Simulation summary

r2SCAN+D3(BJ) gives Al4At4SeTe3 (space group P1) a volume per atom of 37.0 Å^3/atom.